According to transition-state theory on rev-vdW-DF2//r2SCAN+rVV10, the reaction [C4H6O2]H* + RuO4 → [C4H6O2]ORuO2(OH)* at a full inhibitor layer of butanoic acid (bound by nPrCOOH + OH* → C4H7O2* + H2O; 0.7 per nm²) on amorphous SiO2 with a methylated surface, used as a model of SiOCH, having 2.8 Si-CH3 and 1.4 OH per square nanometer (1.45 nm² cell, gas at 10 Pa) (remark: not checked against measurements; one patch of a glass that a learned potential made; the slab may have a lower form; with estimated vibrations) has an Arrhenius activation energy referenced to the adsorbed state at 250 °C of 0.81 eV, a log10 of the surface reaction rate constant relative to the adsorbed state, k in s⁻¹, T = 250 °C of 4.4, a log10 of the back-reaction rate constant in s⁻¹ at 250 °C of 1.6 and a log10 of the site-normalised forward rate (s⁻¹) at 250 °C, reverse step neglected of -5.3.